First-principles data

ordered ZnS$_{0.25}$Se$_{0.75}$ (space group Pmm2, No. 25) by r²SCAN => electron effective mass 0.14 m0
AuBi$_{3}$O$_{6}$ (space group P2/m, No. 10) by mBJ => electron effective mass 1.04 m0
InAl$_{5}$AsSb$_{5}$ (space group P3m1, No. 156) by WC => electron effective mass 0.06 m0
ordered GaTe$_{0.5}$Se$_{0.5}$ (space group P6$_{3}$mc, No. 186) by r2SCAN+D3(BJ) (remark: doubtful) => electron effective mass 0.14 m0
C$_{5}$FeO$_{5}$ (space group C2/c, No. 15), +2% biaxial strain parallel to (001) by rVV10 (remark: doubtful: two programs disagree under rVV10) => electron effective mass 4.56 m0
B$_{5}$PAs$_{2}$Sb$_{2}$ (space group I-4m2, No. 119) by M11-L => electron effective mass 0.44 m0
C$_{6}$H$_{9}$N$_{3}$S$_{2}$ (space group P2$_{1}$, No. 4), +1.5% biaxial strain parallel to (001) by DFT-LDA => electron effective mass 1.99 m0
PbB$_{2}$S$_{4}$ (space group I422, No. 97), lattice fixed to that of PbB$_{2}$Se$_{4}$ by GGA-PBEsol => electron effective mass 0.46 m0
Na$_{3}$PO$_{4}$ (space group Pnma, No. 62) by GGA-PBEsol => electron effective mass 0.51 m0
NaBiTi2O6 (space group R3), +2.4% biaxial strain in the (0001) plane, other dimensions held by GGA-PBEsol => electron effective mass 0.86 m0
C10H10Br4N2Zn (space group P21/c), on the lattice of C10H10Cl4N2Zn by r2SCAN+D3(BJ) => electron effective mass 3.35 m0
TiSHCl (space group R3m, No. 160), -1.6% biaxial strain parallel to (0001) by DFT-LDA => electron effective mass 1.05 m0